DFT results

With PBEsol, we obtain for CdLi<sub>2</sub>Br<sub>4</sub> in P-42m, tetragonal an elastic Debye temperature of 132.1 K.
Calculations on In<sub>2</sub>Ni<sub>4</sub>Ti<sub>4</sub>SbAs in I-4, tetragonal with PBEsol yield an elastic Debye temperature of 415.6 K.
Calculations on GeSiS<sub>2</sub>Se<sub>2</sub> in C2, monoclinic with LDA yield an elastic Debye temperature of 236.5 K.
Calculations on Mg<sub>4</sub>K<sub>2</sub>Cs<sub>2</sub>SbP<sub>3</sub> in I4mm, tetragonal with PBEsol yield an elastic Debye temperature of 232.7 K.
With HSE06, we obtain for YLuO<sub>3</sub> in P2<sub>1</sub>/m, monoclinic an elastic Debye temperature of 306.0 K.
Calculations on W<sub>3</sub>TaTi<sub>2</sub> in Cmmm, orthorhombic with PBEsol yield an elastic Debye temperature of 288.6 K.
With LDA, we obtain for BaSnWO6 in P312 an elastic Debye temperature of 314.6 K.
Calculations on ordered AlP<sub>0.25</sub>As<sub>0.75</sub> in Pm, monoclinic with PET-OMAD-S (machine-learned potential) yield an elastic Debye temperature of 386.8 K.
With PBEsol, we obtain for InSbS<sub>4</sub> in I-4, tetragonal an elastic Debye temperature of 158.8 K.
With PBEsol, we obtain for MgZn2S2Se in P3m1 an elastic Debye temperature of 302.5 K.
Calculations on ZnSrC<sub>2</sub>O<sub>6</sub> in R-3, rhombohedral with HSE06 yield an elastic Debye temperature of 426.5 K.
Calculations on Ti5AlMo3Ni3 in Cmm2 with EAM (force field) yield an elastic Debye temperature of 381.8 K.
With HSE12s, we obtain for Ba3In2O5Se in P4/mmm an elastic Debye temperature of 307.2 K.
With PBEsol, we obtain for RuCaSi<sub>2</sub> in P4/mmm, tetragonal an elastic Debye temperature of 461.0 K.
With r²SCAN, we obtain for CaYC4 in Cmmm an elastic Debye temperature of 475.2 K.
Calculations on Ga<sub>2</sub>SiSe in I-42d, tetragonal with PBEsol yield an elastic Debye temperature of 319.6 K.